Computed values

At the HSE06 on r2SCAN+rVV10 geometries level, I-substituted 2H-MoS2 (P63/mmc, 6.25% of the S sublattice, 2.3×10²¹ dopants/cm³) (layered crystal in bulk form, neutral dopant superlattice, r2SCAN+rVV10 cell parameters of the undoped host, SOC excluded) (remark: not checked against measurements) shows an energy of the conduction valley at K relative to the band edge (undoped host) of 0.002 eV. According to r2SCAN on r2SCAN+rVV10 geometries, fluorine-doped 2H-MoTe2 (P63/mmc) at a doping level of 5.4×10²⁰ atoms/cm³ (2.08% Te-site substitution) (no SOC, bulk layered, periodic neutral dopants at the undoped r2SCAN+rVV10 lattice constants, m site) (remark: not checked against measurements; another form is close in energy, and other methods may prefer it) has an energy of the conduction valley at K relative to the band edge (undoped host) of 0.139 eV, a change on doping in the energy of the conduction valley at K relative to the band edge of -0.040 eV, a depth of the valence valley at K below the valence band edge (undoped host) of 0.071 eV and a change on doping in the depth of the valence valley at K below the valence band edge of 0.016 eV.